Computed values

bare TiN(100), bis(acetylacetonato)dioxomolybdenum adsorbed on a full inhibitor layer of butanethiol (bound by BuSH → C4H9S* + ½ H2; 5.6 per nm²), less one molecule per cell,, 1.78 nm² cell | rev-vdW-DF2//r2SCAN+rVV10 (remark: not checked against measurements; its electronic state is in doubt; the reference layer relaxed to a lower form) | molecular adsorption energy (negative if bound) -0.56 eV
bare Ru(0001), reaction [C4H7O2]* + Ru(tmm)(CO)3 → [C4H7O2]Ru(tmm)(CO)2* + CO (Ru(tmm)(CO)3 = tricarbonyl(trimethylenemethane)ruthenium) at a full inhibitor layer of butanoic acid (bound by nPrCOOH → C4H7O2* + ½ H2; 6.3 per nm²), 1.57 nm² cell | optB88-vdW//r2SCAN+rVV10 (remark: not checked against measurements; from a constrained structure, not a true saddle) | transition-state energy (relative to the separated reactants) 5.18 eV | activation barrier (from the adsorbed state) 5.64 eV
amorphous HfO2 with 6.7 OH per 100 Å² of surface, reaction [CHO2]* + Hf(NMe2)4 → NMe2* + [CHO2]Hf(NMe2)3* (Hf(NMe2)4 = tetrakis(dimethylamido)hafnium) at a full inhibitor layer of HCOOH (bound by HCOOH + OH* → CHO2* + H2O; 6.7 per nm²), less one molecule per cell,, 1.19 nm² cell, gas at 10 Pa | transition-state theory on HSE06-D3(BJ)//r2SCAN+rVV10 (remark: not checked against measurements; from a constrained structure, not a true saddle; one patch of a glass that a learned potential made; with estimated vibrations) | log10 of the rate constant of the reaction from the adsorbed state in s⁻¹ (250 °C) 10.9
bare W(110), tetrakis(dimethylamido)hafnium adsorbed on a full inhibitor layer of (tert-butyl)(dimethylamino)dimethylsilane (bound by SiMe2(tBu)(NMe2) → SiC8H20N* + ½ H2; 2.0 per nm²), 1.48 nm² cell | transition-state theory on optB88-vdW//r2SCAN+rVV10 (remark: not checked against measurements; with estimated vibrations) | Arrhenius activation energy of molecular desorption (250 °C) 0.84 eV | log10 of the rate constant of molecular desorption in s⁻¹ (150 °C) 9.1 | log10 of the rate constant of molecular desorption in s⁻¹ (250 °C) 11.0 | log10 of the rate constant of molecular desorption in s⁻¹ (350 °C) 12.3
dehydrated a-SiO2 (1.4 free OH nm⁻², strained and exposed Si), reaction [C4H9S]* + Ru(tmm)(CO)3 → [C4H9S]Ru(tmm)(CO)2* + CO (Ru(tmm)(CO)3 = tricarbonyl(trimethylenemethane)ruthenium) at a full inhibitor layer of butanethiol (bound by BuSH → C4H9S* + H*; 0.7 per nm²), 1.45 nm² cell | r2SCAN+rVV10 (remark: not checked against measurements; one patch of a glass that a learned potential made; the slab has a lower form) | reaction energy (from the separated reactants to the adsorbed products) 0.25 eV | reaction energy (from the separated reactants to the separated products) 0.46 eV
pristine Cu(111), HfCl4 adsorbed on a full inhibitor layer of benzoic acid (bound by PhCOOH → C7H5O2* + ½ H2; 5.4 per nm²), 1.48 nm² cell, gas at 10 Pa | transition-state theory on rev-vdW-DF2//r2SCAN+rVV10 (remark: not checked against measurements; with estimated vibrations) | log10 of the equilibrium fractional coverage by the intact molecule, ignoring reactions (250 °C) -10.2
pristine Mo(110), reaction [C4H7O]* + Ru(tmm)(CO)3 → [C4H7O]Ru(tmm)(CO)2* + CO (Ru(tmm)(CO)3 = tricarbonyl(trimethylenemethane)ruthenium) at a full inhibitor layer of butanal (bound by butanal → C4H7O* + ½ H2; 5.9 per nm²), less one molecule per cell,, 1.54 nm² cell, gas at 10 Pa | transition-state theory on rev-vdW-DF2//r2SCAN+rVV10 (remark: not checked against measurements; from a constrained structure, not a true saddle; the final products' energy is unknown; with estimated vibrations) | log10 of the net rate per site in s⁻¹, ignoring competing reactions (150 °C) -33.9 | log10 of the net rate per site in s⁻¹, ignoring competing reactions (250 °C) -27.9 | log10 of the net rate per site in s⁻¹, ignoring competing reactions (350 °C) -23.9
OH-terminated a-MoO3 (4.1 OH/nm²) as a model for molybdenum native oxide, reaction O-H* + MoCl5 → O-MoCl4* + HCl at a full inhibitor layer of bis(dimethylamino)dimethylsilane (bound by SiMe2(NMe2)2 + H* → SiC4H12N* + C2H7N; 2.0 per nm²), 1.46 nm² cell | HSE06-D3(BJ)//r2SCAN+rVV10 (remark: not checked against measurements; a structure isn't fully relaxed; from a constrained structure, not a true saddle; its electronic state is in doubt; one patch of a glass that a learned potential made) | activation barrier (from the adsorbed state) 0.69 eV
β-Si3N4(0001) with 6.0 Cl and 6.0 NH per nm², reaction MoF6 → MoF5(Cl)* + F* (in which the surface's Si-Cl bond parts, with what it took from the surface in brackets), 1.50 nm² cell, gas at 10 Pa | transition-state theory on rev-vdW-DF2//r2SCAN+rVV10 (remark: this method missed its lab check on sticking probabilities) | Arrhenius activation energy of the reaction from the adsorbed state (250 °C) 1.74 eV | log10 of the rate constant of the reaction from the adsorbed state in s⁻¹ (250 °C) -5.9 | log10 of the reaction probability per collision (250 °C) -20.3